{"compound": "Sc13Ag13S2O24", "space_group": "P-1", "system": "far pair", "method": "DFT-HSE06", "closest separation of the S atom pair [angstrom]": 4.795}
{"compound": "Zr3Rb6S2F16", "space_group": "P1, #1", "system": "two solute atoms far from each other", "method": "DFT-PBEsol", "closest separation of the S atom pair [angstrom]": 2.101}
{"compound": "Pt5Se7STe2", "space_group": "P-1, #2", "system": "two solute atoms far from each other", "method": "r2SCAN+D3(BJ)", "closest separation of the S atom pair [angstrom]": 4.836}
{"compound": "Ag2Pt4Se7S", "space_group": "C2, #5", "system": "two solute atoms far from each other", "method": "DFT-r2SCAN", "closest separation of the S atom pair [angstrom]": 4.390}
{"compound": "Sc6YSe7S", "space_group": "Pmm2, #25", "system": "two solute atoms far from each other", "method": "DFT-r2SCAN", "closest separation of the S atom pair [angstrom]": 6.665}
{"compound": "Tl12Li3S2F13", "space_group": "P1, #1", "system": "two solute atoms far from each other", "method": "DFT-PBEsol", "closest separation of the S atom pair [angstrom]": 4.759}
{"compound": "Si6Ge5S", "space_group": "Cm, #8", "system": "dopants close together", "method": "DFT-r2SCAN", "closest separation of the S atom pair [angstrom]": 3.139}